Calculated properties

At the r2SCAN on HSE06 geometries level, the V$_\text{O}$–La$_\text{Hf}$ center in monoclinic hafnium(IV) oxide (q = +2, S = 1/2, 3-fold coordinated O site with a mean Hf–O distance of 2.08 Å, approximate C1 symmetry) shows a total hafnium spin population of -0.04 electrons, a total lanthanum spin population of 0.00 electrons and a total oxygen spin population of 1.04 electrons.